{"compound": "Sr3Cu3(PO4)4", "space_group": "C2/c", "method": "r2SCAN", "crystal density [g/cm^3]": 4.03}
{"compound": "SrCuAgAs2", "space_group": "P4/nmm", "method": "r2SCAN", "remark": "elastically unstable", "crystal density [g/cm^3]": 6.62}
{"compound": "Sr6MgMo3O14", "space_group": "P1", "method": "r2SCAN+U", "crystal density [g/cm^3]": 5.44}
{"compound": "SrCu4As2", "space_group": "R-3m", "method": "r2SCAN", "remark": "elastically unstable", "crystal density [g/cm^3]": 6.93}
{"compound": "Cr3Al9Si", "space_group": "P63/mmc", "method": "r2SCAN", "crystal density [g/cm^3]": 3.72}
{"compound": "Hf2Ti2Nb3", "space_group": "R-3m", "method": "r2SCAN", "crystal density [g/cm^3]": 9.09}
{"compound": "EuNiIO6", "space_group": "P312", "method": "r2SCAN", "crystal density [g/cm^3]": 6.25}
{"compound": "Sc5Ga3", "space_group": "P63/mcm", "method": "r2SCAN", "crystal density [g/cm^3]": 4.29}
{"compound": "BaAgN", "space_group": "C2/m", "method": "r2SCAN+rVV10", "crystal density [g/cm^3]": 6.16}
{"compound": "La4IrSe3", "space_group": "Cmmm", "method": "r2SCAN+rVV10", "crystal density [g/cm^3]": 7.23}
{"compound": "LaCuSi3", "space_group": "Cmmm", "method": "r2SCAN", "crystal density [g/cm^3]": 5.15}
{"compound": "Hf2NiRhCu2Al2", "space_group": "P-4m2", "method": "r2SCAN", "crystal density [g/cm^3]": 9.90}
{"compound": "Ba2SrMg2", "space_group": "Cmmm", "method": "r2SCAN", "remark": "elastically unstable", "crystal density [g/cm^3]": 3.03}
{"compound": "Mn3Fe5", "space_group": "Pmm2", "method": "r2SCAN", "crystal density [g/cm^3]": 7.40}
{"compound": "Cr4CoIr3", "space_group": "I4/mmm", "method": "r2SCAN", "crystal density [g/cm^3]": 13.3}
{"compound": "Bi2Se2Cl7", "space_group": "P4/n", "method": "r2SCAN+rVV10", "crystal density [g/cm^3]": 4.77}
{"compound": "Zr2CoPTe", "space_group": "P63/mmc", "method": "r2SCAN", "crystal density [g/cm^3]": 7.10}
{"compound": "Mn6SbO12", "space_group": "R-3", "method": "r2SCAN+U", "crystal density [g/cm^3]": 5.35}
{"compound": "Sc4Pd5Pt", "space_group": "C2/m", "method": "r2SCAN", "crystal density [g/cm^3]": 8.87}
{"compound": "W2N3", "space_group": "P63/mmc", "method": "r2SCAN+rVV10", "crystal density [g/cm^3]": 12.2}
{"compound": "La2Rh3GaGe4", "space_group": "P-4m2", "method": "r2SCAN", "crystal density [g/cm^3]": 8.27}
{"compound": "Ni5Pt4", "space_group": "I4/mmm", "method": "r2SCAN", "crystal density [g/cm^3]": 15.4}
{"compound": "LaAu3Al", "space_group": "P63/mmc", "method": "r2SCAN", "remark": "elastically unstable", "crystal density [g/cm^3]": 11.7}
{"compound": "TaRuSi", "space_group": "Ima2", "method": "r2SCAN", "crystal density [g/cm^3]": 11.8}
{"compound": "calcium diselenite", "space_group": "C2/c", "method": "r2SCAN", "crystal density [g/cm^3]": 3.62}
{"compound": "YAlSe3", "space_group": "Ama2", "method": "r2SCAN+rVV10", "remark": "elastically unstable", "crystal density [g/cm^3]": 4.06}
{"compound": "Cs2LiCr(CN)6", "space_group": "Fm-3m", "method": "r2SCAN", "crystal density [g/cm^3]": 2.56}
{"compound": "CsBeF3", "space_group": "Pnma", "method": "r2SCAN", "crystal density [g/cm^3]": 3.62}
{"compound": "YPd2As2", "space_group": "P4/nmm", "method": "r2SCAN", "crystal density [g/cm^3]": 8.04}
{"compound": "C6H12N2O6P2Zn2", "space_group": "P21/c", "method": "r2SCAN+rVV10", "remark": "elastically unstable", "crystal density [g/cm^3]": 2.48}
{"compound": "Sr(IO3)2·H2O", "space_group": "C2/c", "method": "r2SCAN", "crystal density [g/cm^3]": 4.53}
{"compound": "GaTiVO6", "space_group": "P42nm", "method": "r2SCAN", "crystal density [g/cm^3]": 4.88}